Calculations on Na2KAt3 in P-3m1 with r²SCAN yield a low-frequency dielectric constant of 7.
With r²SCAN, we obtain for Cs6OPo2 in P-3m1 a low-frequency dielectric constant of 10.
Calculations on CsKH2S2 in Pm with PBEsol yield a low-frequency dielectric constant of 10.
With r²SCAN, we obtain for CdGaAlSTeSe2 in P1 a low-frequency dielectric constant of 9.